Simulation summary

- Pt2CuZn [P4/mmm], Ga substituting for Zn, 1 in 8: HSE06 (remark: doubtful: the average over energy may be far from the value at the Fermi level itself, and can even change the other way) density of states within about 0.4 eV of the Fermi level 0.272 states/eV per atom
- La5Ag4Cu [P4/mmm], (110) surface, 5.2 Å film: r2SCAN mean distance to the nearest neighbour 2.992 Å, distance between the film's outermost nuclei 2.914 Å, shortest distance between two atoms 2.842 Å
- HfZr2S2Se4 [Cm]: r2SCAN+D3(BJ) volume 24.5 Å³/atom
- V7Cr [I4/mmm]: vdW-DF-C09 (remark: doubtful: it includes the strain energy of another functional's geometry) formation energy -0.01 eV/atom